Calculated properties

Within transition-state theory on rev-vdW-DF2//r²SCAN+rVV10, the reaction GeH3SiH3(g) + H* → SiH3* + GeH4(g) (exchange with a surface group; the two bonds swap partners) at a surface Ge atom on H-covered Ge(110) (1.36 nm² cell) (remark: not checked against measurements) is found to have a log10 r (r in s⁻¹ per free site), from the gas phase at 1 Torr and 300 °C of -13.6, a log10 r (r in s⁻¹ per free site), from the gas phase at 1 Torr and 400 °C of -11.2, a log10 r (r in s⁻¹ per free site), from the gas phase at 1 Torr and 500 °C of -9.4, a log₁₀ of the first-order rate constant for reaction from the adsorbed state, in s⁻¹, at 300 °C of -4.6, a log₁₀ of the first-order rate constant for reaction from the adsorbed state, in s⁻¹, at 400 °C of -2.1 and a log₁₀ of the first-order rate constant for reaction from the adsorbed state, in s⁻¹, at 500 °C of -0.2.

The reaction O-WF4(OH)* + H2O → O-WF3(OH)2* + HF (co-reactant's ligand exchange; following O-H* + WF6 → O-WF5* + HF and then O-WF5* + H2O → O-WF4(OH)* + HF; the grafted W is bonded to one O of the surface) on (101) surface of α-cristobalite SiO$_{2}$ with 4.9 Q³ silanols per nm² (1.63 nm² cell) was studied in transition-state theory on rev-vdW-DF2//r²SCAN+rVV10 (remark: r2SCAN+rVV10 missed its lab check on barriers), where its log10 of the barrier-crossing rate in s⁻¹ per vacant site from the gas phase at 100 °C and 1 Torr equals -4.7, its log10 of the barrier-crossing rate in s⁻¹ per vacant site from the gas phase at 200 °C and 1 Torr equals -3.4, its log10 of the barrier-crossing rate in s⁻¹ per vacant site from the gas phase at 300 °C and 1 Torr equals -2.6, its log10 of the barrier-crossing rate in s⁻¹ per vacant site from the gas phase at 400 °C and 1 Torr equals -2.0, its log10 of the first-order rate constant in s⁻¹ for barrier crossing from the adsorbed state at 100 °C equals -3.6 and its log10 of the first-order rate constant in s⁻¹ for barrier crossing from the adsorbed state at 200 °C equals -0.1.

Within transition-state theory on r²SCAN+rVV10, the reaction N-Zr(NMe2)3* + NH3 → N-Zr(NH2)(NMe2)2* + HNMe2 (co-reactant's ligand exchange; following N-H* + Zr(NMe2)4 → N-Zr(NMe2)3* + HNMe2; the grafted Zr is bonded to one NH and one NH2 of the surface) on beta-Si$_{3}$N$_{4}$ (0001) surface, 6.0 NH$_{2}$/nm² + 6.0 NH/nm² (1.50 nm² cell) (remark: this method missed its lab check on barriers) is found to have a log10 r (r in s⁻¹ per free site), from the gas phase at 1 Torr and 100 °C of -1.6, a log10 r (r in s⁻¹ per free site), from the gas phase at 1 Torr and 200 °C of -1.0, a log10 r (r in s⁻¹ per free site), from the gas phase at 1 Torr and 300 °C of -0.6, a log10 r (r in s⁻¹ per free site), from the gas phase at 1 Torr and 400 °C of -0.3, a log₁₀ of the first-order rate constant for reaction from the adsorbed state, in s⁻¹, at 100 °C of 0.7 and a log₁₀ of the first-order rate constant for reaction from the adsorbed state, in s⁻¹, at 200 °C of 3.1.